HSE06 hybrid DFT run on 4H-SiC, complex of a P substitutional on C and a vanadium substitutional on Si, 4H polytype, charge 0, spin 1, on the quasi-cubic site of C and the quasi-cubic site of Si, about C3v symmetry, nucleus: C with 3 Si at 1.84 Å and 1 V at 1.99 Å, 1.99 Å from the atom with the most spin, mean of 3 alike finished: isotropic ¹³C hyperfine coupling constant = -10.4 MHz, axial component b of the carbon-13 hyperfine tensor (A∥ = a + 2b) = 1.47 MHz, integrated spin magnetization in the atom's Voronoi volume = 0.004 electrons, net s-electron spin within the atom's projector augmented-wave sphere = -0.003 electrons, p-orbital spin population in the atom's PAW sphere = -0.013 electrons
r²SCAN-D4//ωB97X-D3(BJ) run on gas-phase reaction Hf(N(CH3)2)4 + Si(NH2)4 → Hf(N(CH3)2)3(NH2) + Si(NH2)3(N(CH3)2), second reactant: a molecular model of an amino group; surface modeled: silicon nitride (remark: not checked against measurements) finished: enthalpy change from reactants to products at 298 K = 7.8 kJ/mol
PBE0-D3(BJ)//ωB97X-D3(BJ) run on gas-phase dissociation BMe2(OPh) → BMe2 + OPh (remark: not checked against measurements) finished: D_0 = 4.86 eV
transition-state theory with Eckart tunneling on ωB97M-V//ωB97X-D3(BJ) run on homogeneous gas-phase protolytic reaction between RhClF5 and HCl producing RhCl2F4 and HF (remark: this method missed its lab check on rates; in ωB97M-V at 300 °C it's limited by collisions, so only an upper bound; overstated, as the saddle lies below the reactants; another path may be far faster) finished: log10(k_∞/cm³ molecule⁻¹ s⁻¹) at 100 °C = -9.4, log10(k_∞/cm³ molecule⁻¹ s⁻¹) at 200 °C = -9.4, log10(k_∞/cm³ molecule⁻¹ s⁻¹) at 300 °C = -9.5, log10(k_∞/cm³ molecule⁻¹ s⁻¹) at 400 °C = -9.7
r²SCAN+rVV10//rev-vdW-DF2 run on *Si3H8 + *I → *SiH3SiH2SiH2 + *HI on tetragonal MoSi2(112), Si-terminated, with 5.6 I/nm² preadsorbed, surface cell area 1.24 nm² (remark: the same calculation in rev-vdW-DF2 missed its lab check on clean surfaces' barriers; the barrier may be far too high, as the path may not begin at the reactant's lowest pose; the surface itself rearranges; the layer rearranges into a higher form than its reference, and a lower one may exist; the search may have missed a lower arrangement of the layer) finished: ΔE_a,app (covered − clean), with gas-phase reference states = 1.40 eV
DD-PBE0 on HSE06 geometries run on quartz (SiO2) [No. 154], Hf–Li defect pair (Hf_Si–Li_i), charge 0, spin 1/2, about C2 symmetry, nucleus: O with 1 Si at 1.59 Å, 1 Li at 1.82 Å and 1 Hf at 2.04 Å, 2.04 Å from the atom with the most spin, mean of 2 alike (remark: this charge is never the stable one) finished: a_iso(¹⁷O) = -20.0 MHz, axial component of the ¹⁷O hyperfine tensor, (A∥ − A_iso)/2 = -4.29 MHz, ¹⁷O quadrupole coupling constant = -3.02 MHz, integrated spin magnetization in the atom's Voronoi volume = 0.064 electrons
r²SCAN ΔSCF on HSE06 geometries run on polar-oriented GaN with SiO2 overlayers, Si atom (bonded to 3 O at 1.60 to 1.66 Å and 1 N at 1.78 Å; 2.4 Å from the defect's centre; 1.1 Å into the amorphous SiO2 from the interface at the N face (000-1) of GaN) at an O vacancy (charge +2; 1.3 Å into the amorphous SiO2 from the interface at the N face (000-1) of GaN) in a stack (remark: atoms' shifts narrowly missed their lab check; one small model of the interface; includes a wider rearrangement of the stack; the frozen core made Si's shifts 12% too large in test molecules) finished: Si 2p binding energy shift with respect to the same atom without the defect = 1.75 eV
RPBE ΔSCF on r²SCAN+rVV10 geometries run on bare Al(111), surface Al atom (bonded to 9 Al, and to Cl of the adsorbate; 0.1 Å above the adsorbate-free surface's top heavy atom) beside the adsorbed product of the step BCl3 → BCl2* + Cl*, coverage 0.91 per nm² (remark: its lab check passed, but had no case like this; the product may have lower forms) finished: Al 2p3/2 BE (vs. E_F, one-point calibration to experiment) = 73.09 eV, Al 2p3/2 relative binding energy (substrate line set to zero) = 0.44 eV
PBEsol on rescaled r²SCAN geometries run on Ta2Si [No. 140], isolated [100] nanowire with a diameter of 0.63 nm, made, 12 atoms per unit cell, composition Ta8Si4, T = 300 K, transport along the wire axis (remark: not checked against measurements) finished: ballistic conductance = 1.61 G₀, Sharvin conductance per unit cross section G_Sh/A = 0.403 ×10¹⁵ S/m², ballistic conductance per unit area relative to bulk = 1.02, conductivity normalised by its bulk value at the same constant τ = 0.794, majority-spin ballistic conductance fraction G_maj/(G_maj + G_min) = 66 %
LAK on r²SCAN geometries run on amorphous In-Ga-Zn oxide (In:Ga:Zn = 5:1:6), O atom (of a hydroxyl; neighbours Zn at 1.94 Å (which has 4 O), In at 2.14 Å (5 O); H at 0.976 Å; 0.98 Å from the defect) at interstitial H (charge -1; as a hydroxyl; nearest metals Zn at 2.3 Å, In at 2.5 Å, Ga at 2.8 Å, In at 3.0 Å and Zn at 3.2 Å) (remark: such values missed their lab check; a learned potential made the glass; it may ionize in a larger cell; metals trap two of the electrons, and in HSE06 such forms are almost never as stable as charge +1; includes a lasting rearrangement of the glass) finished: ¹⁷O NMR quadrupolar coupling parameter C_Q = 6.67 MHz, electric field gradient asymmetry parameter = 0.78
rev-vdW-DF2 with HSE06 band edges run on rhombohedral Bi2Te3 [No. 166], Ta substitutional on Bi, atoms exchanged with reservoirs of the pure elements (remark: not checked against measurements) finished: defect formation energy E^f for a mid-gap Fermi level = 0.78 eV, equilibrium charge state for a mid-gap Fermi level = 2 e
CCSD(T)//ωB97X-D3(BJ) run on gas-phase dissociative electron attachment e⁻ + PMe2Ph → PMe2 + Ph⁻ (remark: not checked against measurements) finished: thermodynamic threshold (T = 0 K) = 2.50 eV